DFT results

| Crystal | Space group | System | Method | Remark | Surface energy σ [J m-2] |
|---|---|---|---|---|---|
| PtNi2Cu5 | I4/mmm | (100) surface, 3.6 Å film | EAM (force field) | - | 1.94 |
| Ti5Te4(110) surface | #87 | 14.3 Å film | MACE-MPA-0 (machine-learned potential) | - | 0.43 |
| Hf5C4N(100) surface | #12 | 14.1 Å film | r²SCAN+D3(BJ) | doubtful: it includes the strain energy of another functional's geometry | 4.58 |
| FeAuSb4 | P21/c | (001) surface, 12.9 Å film | HSE | doubtful: it includes the strain energy of another functional's geometry | 0.56 |
| WGeAs(010) surface | #12 | 9.8 Å film | optB88-vdW | doubtful: it includes the strain energy of another functional's geometry | 1.75 |
| NiBi3(010) surface | #62 | 4.1 Å film | GGA-PBEsol | - | 0.59 |
| In2GeTe6(010) surface | #15 | 13.4 Å film | vdW-DF2 | doubtful: it includes the strain energy of another functional's geometry | 0.21 |
| Ca5Zn4Ga(101) surface | #123 | 14.2 Å film | r²SCAN | - | 0.89 |
| V3GaC(110) surface | #63 | 5.7 Å film | HSE | doubtful: it includes the strain energy of another functional's geometry | 2.94 |
| Hf2TlC(10-10) surface | #194 | 5.7 Å film | r²SCAN | - | 2.16 |
| La2FeCoCGe2(010) surface | #8 | 6.0 Å film | r²SCAN | doubtful: it includes the strain energy of another functional's geometry | 1.71 |
| Rb3Mn2Br7 | I4/mmm | (100) surface, 7.9 Å film | PET-OMat-S (machine-learned potential) | not the ground state | 0.12 |